LiMnF3 (space group Pnma) was studied in r²SCAN+U, an upper bound, where its energy gain from the polar distortion equals 0.0 meV/atom and its ferroelectric switching barrier equals 0.0 meV/atom.